First-principles data

formula & space group & method & reflectance (450 nm) [%] & reflectance (550 nm) [%] & reflectance (633 nm) [%] & reflectance (650 nm) [%] \\
\hline
CrRh5Zn2 & I4/mmm & r2SCAN & 69 & 69 & 69 & 69 \\
Y2TiIr4P3 & P-4m2, #115 & r2SCAN & 46 & 43 & 39 & 39 \\
Y3GeS2 & Immm, #71 & r2SCAN & 30 & 31 & 30 & 30 \\
YCoNi & P-6m2, #187 & r2SCAN & 60 & 58 & 58 & 58 \\
Y2Rh4Ga3Al & P-4m2, #115 & r2SCAN & 57 & 53 & 55 & 57 \\
SnSbSe3 & R3m, #160 & r2SCAN+rVV10 & 49 & 50 & 50 & 49 \\
SrYNi2P2 & P63/mmc, #194 & r2SCAN & 27 & 51 & 51 & 49 \\
Ta6Nb & R-3, #148 & r2SCAN & 43 & 37 & 53 & 59 \\
Ca2ZnSi3 & Imm2, #44 & r2SCAN & 41 & 37 & 39 & 39 \\
Ni3Te2 & C2/m, #12 & r2SCAN+rVV10 & 38 & 41 & 44 & 43 \\
BaPtGe & Pnma, #62 & r2SCAN & 37 & 43 & 49 & 49 \\
InZr4Te8 & R-3m, #166 & r2SCAN+rVV10 & 28 & 30 & 42 & 44 \\
Y2Pd2B2CN & P4mm & r2SCAN & 36 & 33 & 33 & 33 \\
Ta2VRu & Fm-3m & r2SCAN & 60 & 62 & 58 & 59 \\
Pd5CuAg4 & P4/mmm, #123 & r2SCAN & 50 & 56 & 60 & 61 \\
YCuGa2 & Cmcm & r2SCAN & 51 & 59 & 56 & 56 \\
AgAl3 & Pmmn, #59 & r2SCAN & 84 & 82 & 81 & 81 \\
half-Heusler MgNiBi & F-43m, #216 & r2SCAN & 52 & 28 & 27 & 36 \\
Sc4Pt2AgGa & R-3m, #166 & r2SCAN & 31 & 31 & 42 & 45 \\
Rh6In5Ga & Cmmm & r2SCAN & 43 & 47 & 50 & 50 \\
Ba3Zn2Sn3 & Cmcm, #63 & r2SCAN & 56 & 55 & 53 & 53 \\
Y4Ir2In5 & P2/m & r2SCAN & 46 & 57 & 63 & 63 \\
Ta3V3Rh2 & R32, #155 & r2SCAN & 64 & 71 & 68 & 68 \\
Hf3Zr2Ge3 & P63/mcm, #193 & r2SCAN & 50 & 53 & 52 & 51 \\
Ba2HfIrO6 & Fm-3m & r2SCAN & 18 & 16 & 13 & 13 \\
Ba2Sc2Bi2P & I4/mmm, #139 & r2SCAN+rVV10 & 41 & 39 & 39 & 39 \\
CaMg3Ga2 & C2/m, #12 & r2SCAN & 63 & 61 & 63 & 63 \\
Sr2Pt & Fm-3m & r2SCAN & 41 & 71 & 68 & 67 \\
BaPdSn4 & Cmcm & r2SCAN & 64 & 65 & 70 & 71 \\
Ca2Mg2Zn15 & R-3m, #166 & r2SCAN & 73 & 73 & 70 & 70 \\
Sc6Cu5Ag & Cmmm, #65 & r2SCAN & 30 & 37 & 47 & 49 \\
Sr2PtGa4Sn2 & I4/mmm & r2SCAN & 61 & 56 & 59 & 60 \\